At the DFT-r2SCAN level, magnesium incorporated on the carbon sublattice (Mg_C) in 4H-SiC (polytype 4H, neutral defect, Mg relaxed away from the quasi-cubic C position, resembling a vacancy–interstitial pair) shows a Mg self-force constant along the softest principal axis of 15.4 eV/Å², an intermediate principal value of the onsite force-constant tensor Φ_ii of the magnesium atom of 22.2 eV/Å² and a maximum principal value of the onsite force-constant tensor Φ_ii of the magnesium atom of 22.2 eV/Å².